Simulation summary

monoclinic YZr4N4 in C2/m was studied in r²SCAN, where its ΔEf equals -1.74 eV atom⁻¹.
Within r²SCAN+rVV10, rhombohedral ordered Ga0.5Al0.5Sb in R3m is found to have a ΔEf of -0.22 eV atom⁻¹.
monoclinic Ti4NbTe8 in Cm was studied in r²SCAN+rVV10, where its ΔEf equals -0.79 eV atom⁻¹.
tetragonal NbMoAl6 in P4/mmm was studied in r²SCAN, where its ΔEf equals -0.40 eV atom⁻¹.
Within r²SCAN+rVV10, hexagonal CoNb3S6 in P6322 is found to have a ΔEf of -1.23 eV atom⁻¹.
Within r²SCAN, orthorhombic Y2CuSe in Cmcm is found to have a ΔEf of -1.14 eV atom⁻¹.
In experiments on Na2Se (Fm-3m), the formation enthalpy is -82 kcal/mol, or -1.19 eV/atom (CaF2 type, 298 K). antifluorite Na2Se in Fm-3m was studied in r²SCAN+rVV10, where its ΔEf equals -1.25 eV atom⁻¹.
NaNbS2 in P63/mmc was studied in r²SCAN, where its ΔEf equals -1.43 eV atom⁻¹.
Within r²SCAN, monoclinic CaLaCoNbO6 in P21 is found to have a ΔEf of -2.94 eV atom⁻¹.
Within vdW-DF-cx, trigonal Bi2In2Te5 in P-3m1 is found to have a ΔEf of -0.20 eV atom⁻¹.
tetragonal ThHg2Sn in P4/mmm was studied in r²SCAN, where its ΔEf equals -0.38 eV atom⁻¹.
tetragonal V8O in P42/mnm was studied in r²SCAN, where its ΔEf equals -0.55 eV atom⁻¹.